First-principles data

Task: estimate the LAK on r2SCAN geometries result for an O atom (bonded to 3 In and 1 Ga; 3.37 Å from the defect) at an O vacancy holding one H (charge -1; as H on metal; the missing O was bonded to 2 In and 1 Zn; nearest metals In at 1.4 Å, In at 2.4 Å, Zn at 2.6 Å, Ga at 3.1 Å and In at 3.7 Å) in low-density a-InGaZnO4 (ρ = 4.75 g/cm³) (remark: such values missed their lab check; a learned potential made the glass; metals trap two of the electrons, and in HSE06 such forms are almost never as stable as charge +1).
Answer: quadrupole coupling C_Q of ¹⁷O 2.42 MHz